First-principles data

[HISS] O-vacancy defect with 2 added F near the interface of amorphous SiO2 on amorphous InGaZnO4, model 2, z = 0.5 Å into amorphous InGaZnO4, with z = 0 at interface 2 (remark: one site in one model; not checked against measurements): E_bind(2 F) referenced to free atoms, positive for binding, q = 0 for both initial and final states = 10.33 eV